First-principles data

## gaseous GeH3(NH2)⁺, doublet, cation of: aminogermane
ωB97X-D3(BJ) results
Hirshfeld spin population on the amido ligand: 0.91